First-principles data

Pt3In3Sn2 (space group Pmm2), lattice fixed to that of Pt3Cd3Sn2 by PBE → mean nearest-neighbour distance 2.763 angstrom, average distance from the In site to its first coordination shell 2.845 angstrom
Bi4S3Te3, two-dimensional structure, both in-plane lattice constants changed by +1.6% by PBEsol → mean nearest-neighbour distance 2.855 angstrom, out-of-plane distance between the outermost atoms 7.651 angstrom, minimum first-shell distance around S 2.706 angstrom, largest S–ligand distance in the first coordination shell 3.192 angstrom
CsRbPb2Br6 (space group P4/mmm), lattice fixed to that of CsRbPb2Cl6 by PBEsol → mean nearest-neighbour distance 3.028 angstrom, average distance from the Br site to its 2 nearest neighbors 2.801 angstrom
CoPt2Ni (space group Cmmm), under biaxial strain of +2% in the (010) plane, other dimensions fixed by PBEsol → mean nearest-neighbour distance 2.640 angstrom, minimum first-shell distance around Pt 2.640 angstrom, largest Pt–ligand distance in the first coordination shell 2.726 angstrom
cobaltic chloride (space group P3212) by rVV10 → mean nearest-neighbour distance 2.270 angstrom, lattice parameter a 5.794 angstrom, average distance from the Co site to its 6 nearest neighbors 2.270 angstrom
ZrGa2-type TiAl2, +3.6% [010]/[100] shear strain by r2SCAN → mean nearest-neighbour distance 2.684 angstrom, minimum first-shell distance around Al 2.661 angstrom, largest Al–ligand distance in the first coordination shell 2.907 angstrom
TaOBrI, two-dimensional structure by PBE (remark: doubtful) → mean nearest-neighbour distance 2.345 angstrom, average distance from the Ta site to its first coordination shell 1.945 angstrom
WMoSe4 (space group P-6m2), on the lattice of WMoS4 by PBE+D3(BJ) → mean nearest-neighbour distance 2.495 angstrom, average distance from the Se site to its 3 nearest neighbors 2.495 angstrom
In4TeSeS2 (space group R3m), +1.12% [1-100]/[0001] shear strain by PBE+D3(BJ) → mean nearest-neighbour distance 2.650 angstrom, minimum first-shell distance around In 2.575 angstrom, largest In–ligand distance in the first coordination shell 2.800 angstrom
Ag2PdP2O7 (space group C2/c), +2% biaxial strain in the (010) plane, other dimensions held by PBE → mean nearest-neighbour distance 1.714 angstrom, minimum first-shell distance around O 1.516 angstrom, largest O–ligand distance in the first coordination shell 1.628 angstrom
Sr2HfZrO6 (space group Pmm2), lattice fixed to that of Sr2HfTiO6 by PBEsol → mean nearest-neighbour distance 2.119 angstrom, average distance from the Zr site to its 6 nearest neighbors 2.015 angstrom
HfZrTiSe6, two-dimensional structure, both in-plane lattice constants changed by -0.75% by PBEsol → mean nearest-neighbour distance 2.585 angstrom, out-of-plane distance between the outermost atoms 3.160 angstrom, minimum first-shell distance around Se 2.566 angstrom, largest Se–ligand distance in the first coordination shell 2.658 angstrom
2H-tungsten(IV) selenide (space group P63/mmc), under biaxial strain of +1% in the (0001) plane, other dimensions fixed by PBE+D3(BJ) → mean nearest-neighbour distance 2.543 angstrom, minimum first-shell distance around Se 2.543 angstrom, largest Se–ligand distance in the first coordination shell 2.543 angstrom
CdPbSSe (space group R3m), lattice fixed to that of MgPbSSe by PBEsol → mean nearest-neighbour distance 2.774 angstrom, average distance from the Cd site to its 6 nearest neighbors 2.743 angstrom
MgSn3Zn2O6 (space group Pm), under biaxial strain of -1.5% in the (001) plane, other dimensions fixed by PBE+D3(BJ) → mean nearest-neighbour distance 2.025 angstrom, minimum first-shell distance around O 1.930 angstrom, largest O–ligand distance in the first coordination shell 2.270 angstrom
RhCo3Ni4Al8 (space group P4/mmm), +2.4% uniaxial strain along [001], other dimensions held by LDA → mean nearest-neighbour distance 2.466 angstrom, minimum first-shell distance around Ni 2.474 angstrom, largest Ni–ligand distance in the first coordination shell 2.864 angstrom
Cu4In3AlO8 (space group C2/m), +1.5% biaxial strain in the (001) plane, other dimensions held by PBEsol → mean nearest-neighbour distance 1.921 angstrom, minimum first-shell distance around Cu 1.833 angstrom, largest Cu–ligand distance in the first coordination shell 1.891 angstrom
PbMnCl2I2, sheet, +1.2% biaxial strain in its plane by PBEsol → mean nearest-neighbour distance 2.733 angstrom, out-of-plane distance between the outermost atoms 3.795 angstrom, minimum first-shell distance around I 2.849 angstrom, largest I–ligand distance in the first coordination shell 3.183 angstrom
LaRu3SiSb (space group P-6m2), +1.6% axial strain along [1-100] at fixed cross-section by PBEsol → mean nearest-neighbour distance 2.626 angstrom, minimum first-shell distance around Si 2.455 angstrom, largest Si–ligand distance in the first coordination shell 2.470 angstrom
ReMoS4, sheet by PBEsol → mean nearest-neighbour distance 2.378 angstrom, out-of-plane distance between the outermost atoms 3.295 angstrom, lattice parameter a 3.083 angstrom, b-axis lattice constant 5.459 angstrom, average distance from the Re site to its 6 nearest neighbors 2.384 angstrom
InGaSSe, sheet, +4.8% uniaxial strain in its plane, at right angles to a shortest lattice vector, other dimensions held by PBE → mean nearest-neighbour distance 2.542 angstrom, out-of-plane distance between the outermost atoms 4.956 angstrom, minimum first-shell distance around S 2.445 angstrom, largest S–ligand distance in the first coordination shell 2.509 angstrom
Cd2As3I (space group C2/c), under biaxial strain of +4.5% in the (001) plane, other dimensions fixed by PBEsol → mean nearest-neighbour distance 2.637 angstrom, minimum first-shell distance around As 2.448 angstrom, largest As–ligand distance in the first coordination shell 2.757 angstrom
LaAl2BiO6 (space group R32), on the lattice of LaSc2BiO6 by PBE → mean nearest-neighbour distance 2.154 angstrom, average distance from the Al site to its 6 nearest neighbors 2.074 angstrom
stannous selenide, two-dimensional structure, lattice fixed to that of PbSe by PBE → mean nearest-neighbour distance 2.697 angstrom, out-of-plane distance between the outermost atoms 2.714 angstrom, average distance from the Sn site to its 5 nearest neighbors 3.030 angstrom